First-principles data

Within B3LYP, Ag1 Cu1 Ge1 Hg1 Te4 (space group #82) is found to have a theoretical minimum direct band gap of 0.481 eV.